Computed values

r²SCAN+rVV10 predicts that melt-quenched amorphous indium silicon magnesium oxide (Si/(In+Si+Mg) = 0.2, Mg/(In+Si+Mg) = 0.19) (remark: a learned potential made the glass) has a Cahill-Pohl minimum thermal conductivity at 300 K of 0.94 W/(m K), a Cahill-Pohl minimum thermal conductivity at high temperature of 1.1 W/(m K), a longitudinal speed of sound of 5.13 km/s and a transverse speed of sound of 2.63 km/s.

r²SCAN+rVV10 predicts that melt-quenched amorphous Se-Te-As (25 at.% Te and 5 at.% As, balance Se) (remark: a learned potential made the glass; its conductivities tend to be high) has a Cahill-Pohl minimum thermal conductivity at 300 K of 0.22 W/(m K), a Cahill-Pohl minimum thermal conductivity at high temperature of 0.22 W/(m K), a longitudinal speed of sound of 1.96 km/s and a transverse speed of sound of 1.03 km/s.

r²SCAN+rVV10 gives amorphous Si38As29Se33 (remark: a learned potential made the glass; its conductivities tend to be high) a Cahill-Pohl minimum thermal conductivity at 300 K of 0.40 W/(m K), a Cahill-Pohl minimum thermal conductivity at high temperature of 0.41 W/(m K), a longitudinal speed of sound of 3.11 km/s and a transverse speed of sound of 1.80 km/s.

r²SCAN+rVV10 predicts that melt-quenched amorphous SiCaON (26.8 at.% Si, 12.6 at.% Ca, 49.7 at.% O and 10.9 at.% N) (remark: a learned potential made the glass) has a Cahill-Pohl minimum thermal conductivity at 300 K of 1.1 W/(m K), a Cahill-Pohl minimum thermal conductivity at high temperature of 1.3 W/(m K), a longitudinal speed of sound of 6.13 km/s and a transverse speed of sound of 3.47 km/s.

r²SCAN+rVV10 gives amorphous Si87Ca13 oxynitride with 66% N (remark: a learned potential made the glass) a Cahill-Pohl minimum thermal conductivity at 300 K of 1.4 W/(m K), a Cahill-Pohl minimum thermal conductivity at high temperature of 1.9 W/(m K), a longitudinal speed of sound of 8.31 km/s and a transverse speed of sound of 4.81 km/s.

r²SCAN+rVV10 predicts that melt-quenched amorphous Se-Ge-Te (15 at.% Ge and 10 at.% Te, balance Se) (remark: a learned potential made the glass; its conductivities tend to be high) has a Cahill-Pohl minimum thermal conductivity at 300 K of 0.23 W/(m K), a Cahill-Pohl minimum thermal conductivity at high temperature of 0.24 W/(m K), a longitudinal speed of sound of 2.05 km/s and a transverse speed of sound of 1.09 km/s.

r²SCAN+rVV10 gives melt-quenched amorphous Se-As (31 at.% As, balance Se) (remark: a learned potential made the glass; its conductivities tend to be high) a Cahill-Pohl minimum thermal conductivity at 300 K of 0.26 W/(m K), a Cahill-Pohl minimum thermal conductivity at high temperature of 0.26 W/(m K), a longitudinal speed of sound of 2.14 km/s and a transverse speed of sound of 1.14 km/s.

r²SCAN+rVV10 gives melt-quenched amorphous B0.768C0.085N0.146:H (18 at.% H, 1.759 g/cm3) (remark: a learned potential made the glass) a Cahill-Pohl minimum thermal conductivity at 300 K of 1.8 W/(m K), a Cahill-Pohl minimum thermal conductivity at high temperature of 2.9 W/(m K), a longitudinal speed of sound of 10.2 km/s and a transverse speed of sound of 6.11 km/s.

r²SCAN+rVV10 gives melt-quenched amorphous hafnium niobium oxide (Nb/(Hf+Nb) = 0.38) (remark: a learned potential made the glass) a Cahill-Pohl minimum thermal conductivity at 300 K of 0.89 W/(m K), a Cahill-Pohl minimum thermal conductivity at high temperature of 0.98 W/(m K), a longitudinal speed of sound of 4.71 km/s and a transverse speed of sound of 2.52 km/s.

r²SCAN+rVV10 gives melt-quenched amorphous titanium lead niobium oxide (Pb/(Ti+Pb+Nb) = 0.19, Nb/(Ti+Pb+Nb) = 0.16) (remark: a learned potential made the glass) a Cahill-Pohl minimum thermal conductivity at 300 K of 0.92 W/(m K), a Cahill-Pohl minimum thermal conductivity at high temperature of 1.0 W/(m K), a longitudinal speed of sound of 4.93 km/s and a transverse speed of sound of 2.59 km/s.

r²SCAN+rVV10 predicts that melt-quenched amorphous Se-Ge-In (40 at.% Ge and 14 at.% In, balance Se) (remark: a learned potential made the glass; its conductivities tend to be high) has a Cahill-Pohl minimum thermal conductivity at 300 K of 0.40 W/(m K), a Cahill-Pohl minimum thermal conductivity at high temperature of 0.41 W/(m K), a longitudinal speed of sound of 3.11 km/s and a transverse speed of sound of 1.72 km/s.

r²SCAN+rVV10 gives melt-quenched amorphous hafnium lanthanum silicon barium oxide (La/(Hf+La+Si+Ba) = 0.28, Si/(Hf+La+Si+Ba) = 0.08, Ba/(Hf+La+Si+Ba) = 0.06) (remark: a learned potential made the glass) a Cahill-Pohl minimum thermal conductivity at 300 K of 0.80 W/(m K), a Cahill-Pohl minimum thermal conductivity at high temperature of 0.87 W/(m K), a longitudinal speed of sound of 4.47 km/s and a transverse speed of sound of 2.35 km/s.

r²SCAN+rVV10 predicts that melt-quenched amorphous C:H (40 at.% H, 1.737 g/cm3) (remark: a learned potential made the glass) has a Cahill-Pohl minimum thermal conductivity at 300 K of 1.8 W/(m K), a Cahill-Pohl minimum thermal conductivity at high temperature of 2.7 W/(m K), a longitudinal speed of sound of 8.80 km/s and a transverse speed of sound of 4.73 km/s.

r²SCAN+rVV10 predicts that melt-quenched amorphous Ge-S-As (35 at.% S and 25 at.% As, balance Ge) (remark: a learned potential made the glass; its conductivities tend to be high) has a Cahill-Pohl minimum thermal conductivity at 300 K of 0.47 W/(m K), a Cahill-Pohl minimum thermal conductivity at high temperature of 0.49 W/(m K), a longitudinal speed of sound of 3.42 km/s and a transverse speed of sound of 1.95 km/s.

r²SCAN+rVV10 gives melt-quenched amorphous IGZO (Ga:In:Zn = 40:32:28) (remark: a learned potential made the glass) a Cahill-Pohl minimum thermal conductivity at 300 K of 0.94 W/(m K), a Cahill-Pohl minimum thermal conductivity at high temperature of 1.1 W/(m K), a longitudinal speed of sound of 5.12 km/s and a transverse speed of sound of 2.61 km/s.

r²SCAN+rVV10 gives melt-quenched amorphous silicon calcium phosphorus boron oxide (Ca/(Si+Ca+P+B) = 0.29, P/(Si+Ca+P+B) = 0.11, B/(Si+Ca+P+B) = 0.08) (remark: a learned potential made the glass) a Cahill-Pohl minimum thermal conductivity at 300 K of 0.96 W/(m K), a Cahill-Pohl minimum thermal conductivity at high temperature of 1.1 W/(m K), a longitudinal speed of sound of 5.17 km/s and a transverse speed of sound of 2.99 km/s.